DFT results

crystal; case; theory; remark; core-level Au 4f binding-energy shift (relative to Au on Si's site at charge -1) [eV]
c-silicon; complex of H in an interstitial position and a substitutional Au atom, charge -2, atom: Au with 1 H at 1.62 Å and 4 Si at 2.37 to 2.40 Å, part of the defect; HSE06 ΔSCF on r2SCAN geometries; "such values missed their lab check, which had only other elements; the reference defect: the ground state's spin is unsure; one k-point can split like atoms by about 0.3 eV; the frozen core may make Au's shifts too large"; -0.05